Simulation summary

compound & system & method & remark & result \\
\hline
H2 adsorbed on hydroxylated monoclinic HfO2(001), with 7.6 bridging OH per nm² & coverage 0.95 per nm², intact & ωB97M-V//r2SCAN+rVV10 & not checked against measurements & energy of adsorption, negative when adsorption is favorable -0.14 eV \\
perovskite (SrHfO3)_8 cell with Mg occupying 1 and W occupying 1 of the Hf positions & lowest-energy configuration found, relaxed to zero stress, space group P-1 & r2SCAN+rVV10 & not checked against measurements & average bond length dav of Sr 2.698 Å; smallest nearest-neighbor distance around Sr 2.487 Å; effective co-ordination number of strontium 8.6; largest strontium shift from the ideal position 0.22 Å; average bond length dav of Hf 2.072 Å; smallest nearest-neighbor distance around Hf 2.042 Å \\